First-principles data

crystal & system & functional & remark & minimum P-Ni distance between adsorbate P and surface Ni [Å] \\
\hline
PH3 adsorbed on bare Ni(100) & coverage 1.04 per nm², intact & vdW-DF2 & at best metastable, as a reacted form is lower in r2SCAN+rVV10 & 2.19 \\